First-principles data

Bi2O2Se in I4/mmm, cleavage on the (001) plane, anti-ThCr2Si2-type structure | r²SCAN (remark: this method missed its lab check; the clean faces are a reconstruction, which may need heat to form; may depend on the slab's thickness; leaves out plastic flow and lattice trapping) | Griffith mode-I fracture toughness (lowest over the crack front's directions) 0.236 MPa m^0.5 | Griffith mode-I fracture toughness (highest over the crack front's directions) 0.238 MPa m^0.5